Zn6S2SeTe3 (space group Cm); HSE06; length of lattice vector a 15.29 Å; unit-cell parameter b 4.127 Å; lattice parameter c 9.825 Å